Simulation summary

Q: What does r2SCAN+rVV10 give for Ga$_2$Se$_2$Te [R-3m] (-0.5% isotropic strain within the (0001) plane) (remark: without LO-TO splitting)?
A: The top zone-centre optical mode is 239 cm^-1.

Task: estimate the DFT-PBEsol result for SrGaAs [P3m1] (remark: doubtful: the gap is so narrow that the bands may be inverted).
Answer: conduction-band effective mass 0.30 m_e

Task: estimate the DFT-PBEsol result for VAgGa [P4/nmm].
Answer: heat of formation -0.1 eV atom⁻¹

Task: estimate the DFT-r2SCAN result for Ti$_2$Ni$_3$ [C2/m] (lattice parameters set to Ti$_2$Pt$_3$ values).
Answer: electronic density of states near the Fermi level (within about 0.2 eV) 1.057 states/eV per atom

Q: What does DFT-HSE06 give for GaIn4As5 [Imm2]?
A: The hole effective mass (harmonic mean over directions) is 0.070 m_e.

Q: What does DFT-r2SCAN give for B$_4$AsP$_3$ [Cm]?
A: The ρ is 3.605 g/cm³, the average nearest-neighbor distance is 1.971 Å, the a is 12.10 Å, the lattice parameter b is 3.234 Å, the lattice parameter c is 5.602 Å and the cell angle beta (conventional cell) is 117.5 degrees.

Task: estimate the DFT-HSE06 result for BaScZn [P4/mmm].
Answer: electronic density of states near the Fermi level (within about 0.2 eV) 1.071 states/eV per atom

Q: What does MACE-MPA-0+D3(BJ) (machine-learned potential) give for ordered Cd$_{0.25}$Hg$_{0.25}$Zn$_{0.5}$Se [P-42m]?
A: The heat of formation is -0.5 eV atom⁻¹.

Q: What does PET-MAD-S 1.6+D3(BJ) (machine-learned potential) give for FrBe2BO3F2 [R32]?
A: The C44 is 20.76 GPa, the Voigt-Reuss-Hill Poisson ratio ν$_{VRH}$ is 0.273, the longitudinal sound velocity v$_l$ (polycrystalline) is 5.060 km s⁻¹, the polycrystalline transverse sound velocity is 2.829 km s⁻¹ and the Θ$_D$ (elastic) is 388.5 K.

Task: estimate the MACE-MPA-0 (machine-learned potential) result for Cu$_6$SiO$_8$ [F-43m].
Answer: volume per atom 15 Å3/atom

Q: What does PET-OMAD-S (machine-learned potential) give for Y4S2TeSeH4 [C2/m]?
A: The bulk modulus B is 87 GPa.

Task: estimate the HISS result for Ga3AlP3Sb [R3m] (on the lattice of Ga3AlAs3Sb).
Answer: calculated bandgap energy 0.8 eV